Crystal & Symmetry & System & Theory & Remark & Result \\
\hline
tetragonal (P42/nmc) HfO2 with La on 6.25% of the cation sites and compensating vacancies on 1.56% of the O sites & - & stress-free, one quasi-random Hf30La2O63 cell & PBEsol & not checked against measurements; the tetragonal cell is distorted, and is tetragonal only on average & shortest edge of the pseudocubic cell 5.108 Å; middle edge of the pseudocubic cell 5.113 Å; longest edge of the pseudocubic cell 5.144 Å \\
Hf$_5$Ge$_3$ & P6$_3$/mcm & relaxed using the r2SCAN functional & r²SCAN + Boltzmann transport with a constant mean free path & this method missed its lab check; the bands' parts of the mean Hall coefficient nearly cancel, so unequal scattering could change even its sign & ordinary weak-field Hall coefficient at 295 K (negative if electron-like) (field along a) -2.03 ×10⁻¹⁰ m³/C; ordinary weak-field Hall coefficient at 295 K (negative if electron-like) (field along c) 5.57 ×10⁻¹⁰ m³/C; ordinary weak-field Hall coefficient at 295 K (negative if electron-like) (averaged over directions) 0.504 ×10⁻¹⁰ m³/C \\